Simulation summary

formula & case & method & remark & result \\
\hline
gaseous MeCH=NH & name: ethanimine & B2GP-PLYP-D3(BJ)//ωB97X-D3(BJ) & - & ionisation energy (vertical) 10.24 eV; ionization energy (adiabatic) 9.40 eV \\
gaseous ZnF(acac) & name: (acetylacetonato)fluorozinc & B2GP-PLYP-D3(BJ)//ωB97X-D3(BJ) & not checked against measurements & ionisation energy (vertical) 9.34 eV; ionization energy (adiabatic) 8.88 eV; vertical electron affinity EA_v 0.11 eV; adiabatic electron affinity EA_ad 0.46 eV; vertical detachment energy of the anion 0.73 eV \\
gaseous B(OH2) & name: aquaboron & B2GP-PLYP-D3(BJ)//ωB97X-D3(BJ) & not checked against measurements; the neutral has a lower form & ionisation energy (vertical) 6.54 eV; ionization energy (adiabatic) 6.26 eV; EA_ad (anion is a loosely bound fragment complex) 5.76 eV \\
gaseous LuO & name: lutetium monoxide & PBE0-D3(BJ)//ωB97X-D3(BJ) & not checked against measurements & ionisation energy (vertical) 6.92 eV; ionization energy (adiabatic) 6.89 eV; vertical electron affinity EA_v 1.44 eV; adiabatic electron affinity EA_ad 1.48 eV; vertical detachment energy of the anion 1.52 eV \\
gaseous LaCl3(C2H4) & name: trichloro(ethylene)lanthanum & B2GP-PLYP-D3(BJ)//ωB97X-D3(BJ) & not checked against measurements & ionisation energy (vertical) 10.70 eV; ionization energy (adiabatic) 9.63 eV; vertical electron affinity EA_v 0.83 eV; adiabatic electron affinity EA_ad 1.76 eV; vertical detachment energy of the anion 2.61 eV \\
gaseous AlMe2(CF3) & name: dimethyl(trifluoromethyl)aluminium & r²SCAN-D4//ωB97X-D3(BJ) & this method's mean absolute error is over its lab check's limit & ionisation energy (vertical) 10.02 eV \\
gaseous SiH2(NH2) & name: amidodihydridosilicon & r²SCAN-D4//ωB97X-D3(BJ) & not checked against measurements & ionisation energy (vertical) 7.69 eV; ionization energy (adiabatic) 6.85 eV; vertical electron affinity EA_v 0.08 eV; adiabatic electron affinity EA_ad 0.80 eV; vertical detachment energy of the anion 1.53 eV \\
gaseous Sb(CF3)Cl2 & name: dichloro(trifluoromethyl)antimony & ωB97M-V//ωB97X-D3(BJ) & not checked against measurements & ionisation energy (vertical) 10.43 eV; ionization energy (adiabatic) 9.91 eV; vertical electron affinity EA_v 0.58 eV; adiabatic electron affinity EA_ad 2.00 eV; vertical detachment energy of the anion 3.76 eV \\
gaseous SbO2F & name: fluorodioxoantimony & B2GP-PLYP-D3(BJ)//ωB97X-D3(BJ) & not checked against measurements & ionisation energy (vertical) 12.11 eV; ionization energy (adiabatic) 11.61 eV; vertical electron affinity EA_v 1.99 eV; adiabatic electron affinity EA_ad 3.30 eV; vertical detachment energy of the anion 4.60 eV \\
gaseous InMe3(OMe2) & name: (dimethyl ether)trimethylindium & ωB97M-V//ωB97X-D3(BJ) & not checked against measurements & ionisation energy (vertical) 8.55 eV; ionization energy (adiabatic) 7.46 eV \\
gaseous Mo(OMe)4 & name: tetramethoxomolybdenum & r²SCAN-D4//ωB97X-D3(BJ) & not checked against measurements; a ground state's spin is unsure & ionisation energy (vertical) 6.11 eV; ionization energy (adiabatic) 5.83 eV; adiabatic electron affinity EA_ad 0.78 eV; vertical detachment energy of the anion 1.84 eV \\
gaseous InCl2(OEt) & name: dichloro(ethoxo)indium & PBE0-D3(BJ)//ωB97X-D3(BJ) & not checked against measurements & ionisation energy (vertical) 10.07 eV; vertical electron affinity EA_v 0.83 eV; adiabatic electron affinity EA_ad 2.11 eV; vertical detachment energy of the anion 3.21 eV \\
gaseous W(PH3) & name: (phosphine)tungsten & CCSD(T)//ωB97X-D3(BJ) & not checked against measurements; includes a large, rough spin-orbit shift; a ground state's spin is unsure; the neutral has a lower form & ionisation energy (vertical) 6.21 eV; ionization energy (adiabatic) 6.19 eV \\
gaseous AlOF2 & name: difluorooxoaluminium & CCSD(T)//ωB97X-D3(BJ) & not checked against measurements & ionisation energy (vertical) 12.97 eV; ionization energy (adiabatic) 12.01 eV; vertical electron affinity EA_v 3.00 eV; adiabatic electron affinity EA_ad 3.42 eV; vertical detachment energy of the anion 3.88 eV \\
gaseous GeCl3(NiPr2) & name: trichloro(diisopropylamino)germane & r²SCAN-D4//ωB97X-D3(BJ) & not checked against measurements & ionisation energy (vertical) 8.31 eV; ionization energy (adiabatic) 7.82 eV; adiabatic electron affinity EA_ad 1.49 eV; vertical detachment energy of the anion 2.96 eV \\
gaseous SnCl3(StBu) & name: (tert-butanethiolato)trichlorotin & ωB97M-V//ωB97X-D3(BJ) & not checked against measurements & ionisation energy (vertical) 9.55 eV; ionization energy (adiabatic) 9.11 eV; vertical electron affinity EA_v 0.76 eV; adiabatic electron affinity EA_ad 2.02 eV; vertical detachment energy of the anion 3.35 eV \\